{"formula": "Sm2C3N6", "sg": "#12", "case": "(010) slab, Sm2C3N6 termination above Sm2C3N6", "xc": "r²SCAN", "remark": "4f levels left out", "E − E_VBM of occupied surface states [eV]": 0.36, "offset of the empty surface band minimum below the bulk CBM [eV]": 0.13, "average surface stress (f_xx + f_yy)/2 (positive in tension) [N/m]": 0.0}
{"formula": "magnesium indium oxide (MgIn2O4)", "sg": "#91", "case": "(001) slab, half a plane of In termination above O, MgInO3, In, MgInO3, O, In and MgInO4", "xc": "r²SCAN", "E − E_VBM of occupied surface states [eV]": 0.77, "average surface stress (f_xx + f_yy)/2 (positive in tension) [N/m]": 1.0}